crystal	case	theory	remark	quadrupole coupling constant eQV_zz/h for titanium-47 [MHz]	EFG asymmetry parameter η
anatase TiO$_{2}$	Co on the Ti site (Co$_{Ti}$), charge -2, spin 3/2, about C2 symmetry, nucleus: Ti with 6 O at 1.83 to 2.00 Å, 3.76 Å from the atom with the most spin, mean of 2 alike	HSE06	not checked against measurements	-23.3	0.25